Within PBEsol, a film, in (11-20) orientation, of HfTe (~7 Å thick, outermost Te replaced by Se) (remark: doubtful: the gap is so narrow that the bands may be crossed or inverted) is found to have a calculated band gap of 0.0 eV.
A two-dimensional (2D) nanosheet of CaGe2As2 (space group R-3m, No. 166) (thickness 1 layer) was studied in HSEsol, where its calculated band gap equals 1.2 eV.
Within HSE06, Sc3Ni3LiZn2Al3 (space group Imm2, No. 44) is found to have a calculated band gap of 0.0 eV.
SnSi7GeC (space group Cm) was studied in r²SCAN, where its calculated band gap equals 0.0 eV.
Si8C2Sn3Ge3 (space group C2, No. 5) was studied in HSE06, where its calculated band gap equals 0.0 eV.
Within HSE06, the CaNiO3 (11-20) surface (space group R-3c, No. 167) (10.6 Å thick film) is found to have a calculated band gap of 0.9 eV.
The (101) surface of FeCo2Al3 (space group P4/mmm) (5.4 Å film) was studied in HSE06, where its calculated band gap equals 0.0 eV.
The (010) surface of FePdSb4 (space group P21/c) (6.4 Å film) was studied in PBEsol+DMFT, where its calculated band gap equals 0.0 eV.
Within r²SCAN, Li4Cd2Si2SeS5Te2 (space group P1, No. 1) is found to have a calculated band gap of 2.1 eV.
the Ir3Ni (110) surface (space group P4/mmm, No. 123) (7.6 Å thick film) was studied in r2SCAN+rVV10, where its calculated band gap equals 0.0 eV.
the Sc2CoAl3 (10-10) surface (space group P63/mmc, No. 194) (4.5 Å thick film) was studied in HSE06, where its calculated band gap equals 0.0 eV.
TaVFe (space group Imma, No. 74) was studied in HSE06, where its calculated band gap equals 0.0 eV.